DFT results

| Formula | Space group | Case | Functional | Remark | Ionization potential [eV] | experimental value |
|---|---|---|---|---|---|---|
| SnLiAs(10-11) surface | R-3m | 7.2 Å thick film | PBEsol | - | 3.66 | - |
| SnS | Cmc2_1 | atomically thin sheet, 5 monolayers | HISS | - | 5.07 | SnS (Pnma): ionisation energy = 4.71 eV (single crystal, 300 K, XPS) |
| TiAl2SrO6(010) surface | C2/c | 11.0 Å thick film | HSE06 | - | 7.51 | - |
| HgAg2GeSe3Te(010) surface | Cm | 4.2 Å thick film | HSE12 | - | 6.40 | - |
| TlNa2PS4(100) surface | I-42m | 3.5 Å thick film | HISS+SOC | - | 6.53 | - |
| HgRbBr3(001) surface | C2/m | 10.2 Å thick film | PBEsol | - | 6.34 | - |
| AgYOSe(11-20) surface | R-3m | 7.9 Å thick film | r2SCAN | - | 5.25 | - |
| Rb2Au2SeTe | Amm2 | (010) surface, 14.0 Å film | SG4 | doubtful: the cells may differ in a second way, such as a distortion that only some of them made, so their differences needn't come from the stated change | 4.26 | - |
| ZnTlCl3(001) surface | C2/m | 19.4 Å thick film | r2SCAN | - | 7.32 | - |
| FeLaBaO4(100) surface | I4mm | 3.8 Å thick film | PBEsol | - | 3.80 | - |
| BiSb5SeTe8 | Cm | atomically thin sheet, 2 monolayers | rVV10 | doubtful | 4.98 | - |
| In2Sb2Se3Te3 | C2/m | atomically thin sheet, 2 monolayers | HSE06+D3(BJ) | - | 5.60 | - |
| CuAgCs2O4(010) surface | Amm2 | 13.0 Å thick film | r2SCAN+rVV10 | - | 3.78 | - |
| Zn2Be2MgS5(11-20) surface | R3m | 7.3 Å thick film | SCAN+rVV10 | - | 6.49 | - |
| PtSrH4(001) surface | Immm | 10.5 Å thick film | vdW-DF3-opt1 | - | 6.09 | - |
| MgGeO3 | - | (110) film, about 8 Å thick, with S for the outermost O | HSE06 | - | 6.61 | - |
| Hg3Cd2S3Se2(010) surface | Imm2 | 8.5 Å thick film | HISS | - | 6.31 | - |
| LaBaNO(11-20) surface | R3m | 7.5 Å thick film | PBEsol+D3 | - | 2.29 | - |
| AlN(110) surface | P4_2/mnm | 5.6 Å thick film | r2SCAN | - | 6.11 | AlN (P63mc): ionisation energy = 9.5 eV (air-exposed epitaxial film, unchanged after sputter and anneal, synchrotron ARUPS) |
| Al3Ga2N5(110) surface | I4/mmm | 8.2 Å thick film | HSE03 | - | 5.00 | - |
| CuGe2As3(100) surface | Imm2 | 4.0 Å thick film | HSE06 | - | 5.12 | - |
| 2H-CdI2 | - | atomically thin sheet, 2 monolayers | LDA | - | 6.35 | - |
| Ba2SeH2(10-11) surface | P-3m1 | 13.9 Å thick film | PBEsol | - | 2.85 | - |
| Y2NBi(100) surface | P4/nmm | 4.5 Å thick film | r2SCAN | - | 3.73 | - |